Simulation summary

With SevenNet-0+D3(BJ) (machine-learned potential), we obtain for tetragonal HfTiSi2O8 (No. 119) an energy of formation of -3.07 eV/atom.
Calculations on tetragonal Si2CGe (No. 115) ((001) biaxial strain, ε_∥ = +2%, ε_⊥ = 0) with PET-OMat-S (machine-learned potential) yield an energy relative to the unstrained cell of 8.437 meV/atom and a mean in-plane stress, positive in tension of 4.278 GPa.
With SevenNet-l3i5+D3(BJ) (machine-learned potential), we obtain for SnSiO4 (P2) a volume of 13.9 Å³/atom.
Calculations on monoclinic AsGaSc2N4 (No. 6) with MACE-MPA-0 (machine-learned potential) yield a bulk modulus of 78 GPa.
With DFT-PBEsol, we obtain for Y2MnCoO6 (P-6m2) (+2% biaxial strain in the (11-20) plane, other dimensions held) (remark: not the ground state) a mean distance to the nearest neighbour of 1.981 Å, a shortest distance from O to its first shell of neighbours of 1.863 Å and a longest distance from O to its first shell of neighbours of 2.047 Å.
Calculations on orthorhombic Tl3NbS2Se2 (No. 42) ((001) in-plane biaxial strain of -3.6%) with DFT-PBEsol yield a longest distance from Tl to its first shell of neighbours of 4.061 Å and a strain normal to the (001) plane of 2.400 %.
With DFT (r2SCAN), we obtain for rocksalt zirconium nitride (No. 225) ((001) in-plane biaxial strain of +3%) (remark: without LO-TO splitting) a top optical phonon of 507 cm-1.
With PET-OMAD-S (machine-learned potential), we obtain for SnGeSb4Se8 (Cm) a volume of 26.9 Å³/atom.
Calculations on tetragonal WCu (No. 129) ((100) in-plane biaxial strain of +1.6%) with PW91 yield a density of states within about 0.2 eV of the Fermi level of 0.575 states/eV per atom and a mean Fermi velocity of 3.788 10⁵ m/s.
Calculations on tetragonal PdMg (No. 123) with WC yield a bulk modulus of 103 GPa.
With PET-OMAD-S (machine-learned potential), we obtain for trigonal Ga6N5P (No. 156) a bulk modulus of 152 GPa.
With DFT-PBE, we obtain for cubic MgAuAl (No. 216) a volume of 20.2 Å³/atom.